Within PBE0, lithium iodide (LiI) (Fm-3m) (under uniaxial strain of +1% in the [001] direction) is found to have a calculated minimum direct band gap of 6.085 eV. In the lab, unstrained LiI (Fm-3m) shows a band gap of 5.9 eV.
Within DFT (LDA), Al2Os (I4/mmm) ((110) in-plane biaxial strain of -0.5%) is found to have an energy relative to the unstrained structure of 1.021 meV atom⁻¹ and a ⟨σ_∥⟩ (tension positive) of -2.423 GPa.
rock-salt niobium carbide (Fm-3m) ((001) in-plane biaxial strain of +3%) was studied in DFT-r2SCAN, where its density of states N(E) averaged over approximately E_F ± 0.2 eV equals 0.377 states/eV per atom, its mean magnitude of the group velocity on the Fermi surface equals 8.049 10⁵ m/s, its Drude ħω_p (rms average over x, y and z) equals 7.396 eV, its unscreened plasma energy in the basal plane equals 7.298 eV, its free-carrier plasma energy in the c direction equals 7.589 eV and its orientation-averaged ρλ product equals 7.342 10⁻¹⁶ Ω m².
titanium orthosilicate (TiSiO4) (I-4m2) was studied in DFT-PBEsol (remark: without LO-TO splitting), where its top zone-centre optical mode equals 1072 cm^-1.